Calculated properties

Sn5SiN8 (space group R-3m) by PET-OMat-S (machine-learned potential) => E$_{f}$ 0.05 eV atom⁻¹
Cu$_{2}$B$_{2}$S$_{2}$TeSe (space group C2) by HSE => E$_{f}$ -0.24 eV atom⁻¹
intermetallic CoCuAl (space group I4mm) by RPA@PBEsol (remark: doubtful: it includes the strain energy of another functional's geometry) => E$_{f}$ -0.14 eV atom⁻¹
NaO2Cl (space group Cmcm) by LDA => E$_{f}$ -1.07 eV atom⁻¹; vs experiment: NaO2Cl (C2/c): formation enthalpy = -307.02 kJ/mol (298 K)
intermetallic RuRhAl$_{4}$ (space group Cmmm) by PET-OMat-S (machine-learned potential) => E$_{f}$ -0.69 eV atom⁻¹
cesium thallium scandium chloride (Cs$_{2}$TlScCl$_{6}$) (space group P4/mmm) by GGA-PBEsol => E$_{f}$ -1.77 eV atom⁻¹
rubidium gold carbide (RbAuC$_{2}$) (space group P4/mmm) by PET-MAD-S 1.6+D3(BJ) (machine-learned potential) => E$_{f}$ 0.14 eV atom⁻¹
intermetallic V$_{2}$FeIr$_{9}$ (space group P4/mmm) by HSE (remark: not the ground state) => E$_{f}$ -0.47 eV atom⁻¹
intermetallic LaAg$_{2}$Sn$_{2}$ (space group I4/mmm) by PET-OMat-S (machine-learned potential) => E$_{f}$ -0.45 eV atom⁻¹
intermetallic In$_{4}$Bi (space group P$\bar{3}$m1) by PET-MAD-S 1.6 (machine-learned potential) => E$_{f}$ 0.05 eV atom⁻¹
Sn2TiS2Se4 (space group P-3m1) by r2SCAN+rVV10 => E$_{f}$ -0.76 eV atom⁻¹
Ti3GaN2 (space group P63/mmc) by MACE-MPA-0 (machine-learned potential) => E$_{f}$ -1.40 eV atom⁻¹
intermetallic VFe$_{2}$Sn$_{3}$ (space group Cmmm) by PET-OMat-S (machine-learned potential) => E$_{f}$ 0.02 eV atom⁻¹
cesium uranium gold selenide (CsUAuSe$_{3}$) (space group Cmcm) by HSE (remark: doubtful: it includes the strain energy of another functional's geometry) => E$_{f}$ -1.36 eV atom⁻¹
Cs$_{2}$SeI$_{6}$ (space group Fm$\bar{3}$m) by optB88-vdW (remark: doubtful: it includes the strain energy of another functional's geometry) => E$_{f}$ -1.12 eV atom⁻¹
intermetallic Co$_{3}$AlCu$_{2}$ (space group Amm2) by GGA-PBEsol => E$_{f}$ -0.06 eV atom⁻¹
cobalt silicide (Co$_{3}$Si) (space group Cmcm) by SOGGA11 => E$_{f}$ -0.26 eV atom⁻¹
intermetallic CoAuPd$_{4}$Sn$_{6}$ (space group P$\bar{3}$m1) by GGA-PBEsol => E$_{f}$ -0.41 eV atom⁻¹
MgZn$_{3}$C$_{4}$N$_{8}$ (space group R$\bar{3}$m) by PET-MAD-S 1.6 (machine-learned potential) => E$_{f}$ -0.33 eV atom⁻¹
intermetallic Hf$_{2}$Zr$_{4}$RuSn$_{2}$ (space group Amm2) by MACE-MPA-0 (machine-learned potential) (remark: doubtful: it relaxed to a cell whose proportions differ from the given one's by over 8%) => E$_{f}$ -0.44 eV atom⁻¹
Hg$_{6}$S$_{3}$Se$_{2}$Te (space group R3m) by r²SCAN => E$_{f}$ -0.19 eV atom⁻¹
vanadium nickel selenide (VNi$_{3}$Se$_{4}$) (space group Ima2) by PET-OMat-S (machine-learned potential) => E$_{f}$ -0.35 eV atom⁻¹
tin zinc selenide (Sn$_{4}$ZnSe$_{5}$) (space group I4) by GGA-PBEsol => E$_{f}$ -0.42 eV atom⁻¹
intermetallic TaTiNi$_{2}$ (space group P4/mmm) by GGA-PBEsol => E$_{f}$ -0.22 eV atom⁻¹